Computed values

IrLa₄SSe₂ (space group P2/m), substitutional Cl impurity at the Se site (site 2 of 2), sublattice concentration 1/8 by GGA-PBEsol => DOS within ~0.4 eV of EF 0.711 states/eV per atom
ScTeSe (space group Cmcm), P substituting for Te, 8.33% P by GGA-PBEsol => DOS within ~0.4 eV of EF 0.282 states/eV per atom
Sr4Zn3Ga (space group Pmm2), neutral Zn vacancy (site 1 of 3), 32-atom cell by r²SCAN => DOS within ~0.4 eV of EF 0.758 states/eV per atom
PtNiCu₆ intermetallic (space group C2/m) by vdW-DF-C09 => DOS within ~0.4 eV of EF 0.535 states/eV per atom
ZnC (space group P-3m1) by optPBE-vdW => DOS within ~0.4 eV of EF 0.137 states/eV per atom
cobalt aluminum germanide Co₂AlGe (space group Fm-3m), neutral Al antisite on the Co site, calculated in a cell of 32 atoms by r²SCAN => DOS within ~0.4 eV of EF 0.263 states/eV per atom, spin polarisation in the vicinity of the Fermi level 25.05 %, maximum local spin moment 0.895 Bohr magnetons
tungsten boride W₂B (space group I4/mcm), substitutional Fe impurity at the W site, 25% Fe doping by r²SCAN => DOS within ~0.4 eV of EF 0.497 states/eV per atom, spin polarisation in the vicinity of the Fermi level -15.77 %, net μ_spin per cell 1.899 Bohr magnetons, maximum local spin moment 2.253 Bohr magnetons
yttrium platinum nickel carbide Y₂PtNiC (space group P4/mmm), substitutional Au impurity at the Ni site, sublattice concentration 1/6 by HSE => DOS within ~0.4 eV of EF 0.370 states/eV per atom
A15 PtTi₃, substitutional Mo impurity at the Pt site, sublattice concentration 1/8 by HISS => DOS within ~0.4 eV of EF 0.832 states/eV per atom
CaCuSn intermetallic (space group P31m) by r2SCAN+SOC => DOS within ~0.4 eV of EF 0.434 states/eV per atom
VMo₇ intermetallic (space group R-3m), neutral vanadium vacancy, calculated in a cell of 32 atoms by r2SCAN+SOC => DOS within ~0.4 eV of EF 0.581 states/eV per atom
Au₇Bi intermetallic (space group Fm-3m) by MS-B86bl => DOS within ~0.4 eV of EF 0.339 states/eV per atom